Calculated properties

crystal, space group, case, functional, remark, CBM depth below vacuum [eV]
GaO, Immm, "(010) surface, 9.9 Å film", r²SCAN, -, 2.96
Hf2SnS5Se, -, "neutral Se-on-S antisite (site 2 of 5) in a sheet, 27-atom cell", LDA, -, 5.77
Rb2KOCl(110) surface, "Cmcm, #63", 11.8 Å slab, r²SCAN, -, 0.81
Sr2Ru3O8, C2/m, "(110) surface, 10.8 Å film", HISS, doubtful: this k-mesh is coarse for a metal, 2.63
PbBiO2F(100) surface, "P21/m, #11", 12.3 Å slab, r²SCAN, -, 2.40
MgLa2HfO6 (magnesium lanthanum hafnium oxide), -, "(11-20)-oriented film, thickness ~11 Å, S replacing the outermost O atoms", SG4, -, 3.72
CaMgSi2P4(100) surface, "I-4, #82", 15.8 Å slab, r²SCAN, -, 4.56
CaHfO3 (calcium hafnium oxide), "R-3, #148", "(11-20) face, 11.0 Å slab", GGA-PBEsol, -, 2.21
GaSe2 (gallium selenide), "P-1, #2", "two-dimensional (2D) nanosheet, thickness 1 layer", LDA, -, 4.26
Mg2Cd3S2Se3(010) surface, "Cm, #8", 6.3 Å slab, r²SCAN, -, 3.61
AgZn2AlSe4 (silver zinc aluminum selenide), "I-42m, #121", "(100) face, 14.4 Å slab", HSE06, -, 4.53
thortveitite-type Ca2As2O7(110) surface, -, 5.5 Å slab, r²SCAN, "doubtful: the cells may differ in a second way, such as a distortion that only some of them made, so their differences needn't come from the stated change", 2.65